{"compound": "Ti₃Ru", "space_group": "No. 225", "method": "HSE06", "remark": "doubtful", "calculated E_gap [eV]": 0.00}
{"compound": "Al₄ZrGeS₁₀", "space_group": "No. 38", "system": "(100)-plane biaxial strain: +0.5%", "method": "TASK", "calculated E_gap [eV]": 1.22}